Calculations on alpha-magnesium sesquicarbide (6 GPa) with HSE06+BSE yield a median of the energy distribution of optical transitions of 6.395 eV.

With r²SCAN, we obtain for Bi2Ca5O2 (P4/mmm) (+3.6% biaxial strain parallel to (001), zero out-of-plane strain) a median of the energy distribution of optical transitions of 3.961 eV, a ΔE vs. the undeformed cell of 24.75 meV atom⁻¹ and a half-trace of the in-plane stress tensor (compression negative) of 4.350 GPa.

Calculations on As2BaZn2 (P-3m1) (biaxial ε_∥ = -2%, (0001) plane) with HSE06+BSE yield a median of the energy distribution of optical transitions of 3.060 eV.

Calculations on LaTaN2O (Fmmm) (started as Fmmm) with PBEsol yield a median of the energy distribution of optical transitions of 3.699 eV.

With MS0, we obtain for AsBBrH5 (Cmc21) a median of the energy distribution of optical transitions of 9.258 eV.

With PBEsol, we obtain for Bi2Cu3KRb2 (R-3m) (at the lattice parameters of Rb2KCu3Sb2) a median of the energy distribution of optical transitions of 2.641 eV.

Calculations on chalcopyrite magnesium silicon arsenide (+2.25% shear deformation between [100] and [001]) with r²SCAN yield a median of the energy distribution of optical transitions of 4.529 eV, a ΔE vs. the undeformed cell of 1.769 meV atom⁻¹ and a shearing stress of 1.078 GPa.

Calculations on Al4CO4 (Cmc21) (+6.75% shear strain between [010] and [100]) with PBEsol yield a median of the energy distribution of optical transitions of 8.752 eV, a ΔE vs. the undeformed cell of 10.73 meV atom⁻¹ and a shearing stress of 4.091 GPa.

With r²SCAN, we obtain for Cu2O3S (P21/c) (biaxial ε_∥ = +0.8%, (010) plane) a median of the energy distribution of optical transitions of 6.320 eV, a ΔE vs. the undeformed cell of 0.359 meV atom⁻¹ and a half-trace of the in-plane stress tensor (compression negative) of 0.865 GPa.

Calculations on ε-molybdenum trioxide (biaxial ε_∥ = -1.5%, (001) plane) with MS-B86bl yield a median of the energy distribution of optical transitions of 5.636 eV.

With r²SCAN, we obtain for Pb4GeS5 (I4) (-2.4% biaxial strain in the (001) plane, other dimensions held) a median of the energy distribution of optical transitions of 3.171 eV, a ΔE vs. the undeformed cell of 15.15 meV atom⁻¹ and a half-trace of the in-plane stress tensor (compression negative) of -4.043 GPa.

Calculations on CdCu2S4Si (Pmn21) (5 GPa) with r²SCAN yield a median of the energy distribution of optical transitions of 5.985 eV.

Calculations on H4I2O2Pd (Pmna) (2.5 GPa) with rev-vdW-DF2 yield a median of the energy distribution of optical transitions of 1.208 eV.

With LDA, we obtain for SiSe2 (P-3m1) a median of the energy distribution of optical transitions of 4.631 eV.

Calculations on F6PtTl2 (P-3m1) with HSE06+BSE yield a median of the energy distribution of optical transitions of 6.896 eV.

Calculations on PbCu3InS4 (Ama2) with vdW-DF2 yield a median of the energy distribution of optical transitions of 3.447 eV.